Simulation summary

With r2SCAN+rVV10 shifted to the HSE06 gap, we obtain for Cs1 Ge1 Rb1 S1 Se2 in No. 12 a calculated E_onset − Eg of 0.35 eV, an optical absorption edge at 10 μm⁻¹ (direct transitions only) of 3.61 eV, a coefficient of direct absorption for 589 nm light of 0.00 per μm and a photovoltaic efficiency limit of a 0.5 μm film from direct optical transitions of 4.7 %.

With r2SCAN+rVV10 shifted to the HSE06 gap, we obtain for C18H36I20N4 in No. 2 a calculated E_onset − Eg of 0.09 eV, an optical absorption edge at 10 μm⁻¹ (direct transitions only) of 1.99 eV, a coefficient of direct absorption for 589 nm light of 12 per μm and a photovoltaic efficiency limit of a 0.5 μm film from direct optical transitions of 27.2 %.

Calculations on O1 Rb4 Se1 in No. 70 with r2SCAN+rVV10 shifted to the HSE06 gap yield a calculated E_onset − Eg of 0.43 eV, an optical absorption edge at 10 μm⁻¹ (direct transitions only) of 3.69 eV, a coefficient of direct absorption for 589 nm light of 0.00 per μm and a photovoltaic efficiency limit of a 0.5 μm film from direct optical transitions of 7.8 %.

With r2SCAN+rVV10 shifted to the HSE06 gap, we obtain for Ho1 Se4 Tl2 Y1 in No. 10 (remark: 4f levels left out) a calculated E_onset − Eg of 1.26 eV, an optical absorption edge at 10 μm⁻¹ (direct transitions only) of 3.47 eV, a coefficient of direct absorption for 589 nm light of 0.00 per μm and a photovoltaic efficiency limit of a 0.5 μm film from direct optical transitions of 3.0 %.

Calculations on Br1 Cr2 I1 S2 in No. 25 with r2SCAN+rVV10 shifted to the HSE06 gap yield a calculated E_onset − Eg of 0.10 eV, an optical absorption edge at 10 μm⁻¹ (direct transitions only) of 1.82 eV, a coefficient of direct absorption for 589 nm light of 7.5 per μm and a photovoltaic efficiency limit of a 0.5 μm film from direct optical transitions of 28.2 %.

Calculations on Bi1 O3 Sb1 in No. 15 with r2SCAN shifted to the HSE06 gap + SOC yield a calculated E_onset − Eg of 0.14 eV, an optical absorption edge at 10 μm⁻¹ (direct transitions only) of 3.12 eV, a coefficient of direct absorption for 589 nm light of 0.00 per μm and a photovoltaic efficiency limit of a 0.5 μm film from direct optical transitions of 8.2 %.

Calculations on Ba2 Cd1 Np1 S5 in No. 36 with r2SCAN+rVV10 shifted to the HSE06 gap yield a calculated E_onset − Eg of 0.36 eV, an optical absorption edge at 10 μm⁻¹ (direct transitions only) of 3.48 eV, a coefficient of direct absorption for 589 nm light of 0.00 per μm and a photovoltaic efficiency limit of a 0.5 μm film from direct optical transitions of 10.1 %.

With r2SCAN+U+rVV10 shifted to the HSE06 gap, we obtain for Cd1 Cl6 Mn1 in No. 166 a calculated E_onset − Eg of 0.13 eV, an optical absorption edge at 10 μm⁻¹ (direct transitions only) of 2.38 eV, a coefficient of direct absorption for 589 nm light of 0.00 per μm and a photovoltaic efficiency limit of a 0.5 μm film from direct optical transitions of 15.6 %.

Calculations on Mg1 Ni1 O3 in No. 62 with r2SCAN+U shifted to the HSE06 gap yield a calculated E_onset − Eg of 0.11 eV, an optical absorption edge at 10 μm⁻¹ (direct transitions only) of 1.53 eV, a coefficient of direct absorption for 589 nm light of 43 per μm and a photovoltaic efficiency limit of a 0.5 μm film from direct optical transitions of 29.1 %.

Calculations on AuScS2 in C2/c with r2SCAN shifted to the HSE06 gap yield a calculated E_onset − Eg of 0.67 eV, an optical absorption edge at 10 μm⁻¹ (direct transitions only) of 2.63 eV, a coefficient of direct absorption for 589 nm light of 0.093 per μm and a photovoltaic efficiency limit of a 0.5 μm film from direct optical transitions of 10.3 %.

Calculations on As2 Ba2 Ca1 in No. 14 with r2SCAN+rVV10 shifted to the HSE06 gap yield a calculated E_onset − Eg of 0.10 eV, an optical absorption edge at 10 μm⁻¹ (direct transitions only) of 2.39 eV, a coefficient of direct absorption for 589 nm light of 0.00 per μm and a photovoltaic efficiency limit of a 0.5 μm film from direct optical transitions of 18.0 %.

With r2SCAN+U shifted to the HSE06 gap, we obtain for Mg1 Ni1 Np1 O6 in No. 15 a calculated E_onset − Eg of 0.12 eV, an optical absorption edge at 10 μm⁻¹ (direct transitions only) of 2.62 eV, a coefficient of direct absorption for 589 nm light of 0.00 per μm and a photovoltaic efficiency limit of a 0.5 μm film from direct optical transitions of 13.2 %.

Calculations on Am1 O4 Rb2 in No. 139 with r2SCAN shifted to the HSE06 gap yield a calculated E_onset − Eg of 0.34 eV, an optical absorption edge at 10 μm⁻¹ (direct transitions only) of 2.35 eV, a coefficient of direct absorption for 589 nm light of 2.8 per μm and a photovoltaic efficiency limit of a 0.5 μm film from direct optical transitions of 17.7 %.

With r2SCAN+rVV10 shifted to the HSE06 gap, we obtain for F1 O2 Rb5 in No. 63 a calculated E_onset − Eg of 0.16 eV, an optical absorption edge at 10 μm⁻¹ (direct transitions only) of 2.30 eV, a coefficient of direct absorption for 589 nm light of 8.9 per μm and a photovoltaic efficiency limit of a 0.5 μm film from direct optical transitions of 27.6 %.

With r2SCAN+rVV10 shifted to the HSE06 gap, we obtain for C5H7I3N2 in No. 2 a calculated E_onset − Eg of 0.16 eV, an optical absorption edge at 10 μm⁻¹ (direct transitions only) of 2.50 eV, a coefficient of direct absorption for 589 nm light of 0.00 per μm and a photovoltaic efficiency limit of a 0.5 μm film from direct optical transitions of 11.6 %.

With r2SCAN shifted to the HSE06 gap, we obtain for Rb4IrO4 in C2/m a calculated E_onset − Eg of 0.09 eV, an optical absorption edge at 10 μm⁻¹ (direct transitions only) of 4.01 eV, a coefficient of direct absorption for 589 nm light of 0.00 per μm and a photovoltaic efficiency limit of a 0.5 μm film from direct optical transitions of 5.5 %.